1. ZnSiN2 [R3m], (11-20) surface, 6.2 Å film: HSE06@PBE E_vac − E_CBM 3.9 eV
2. In4CuAg [I422]: GGA-PBE volume 22 Å^3/atom
3. HfO2 [P42/nmc], (100) surface, 3.6 Å film: HSE03 E_vac − E_CBM 1.7 eV [measured: HfO2 (phase not stated): electron affinity 2.5 eV]
4. TiZrSrBaO6 [F-43m], Ga substitutional on Zr (Ga_Zr), 1 in 4: GGA-PBE (remark: doubtful) M_tot per cell 0.004 μB, maximum local spin moment 0.000 μB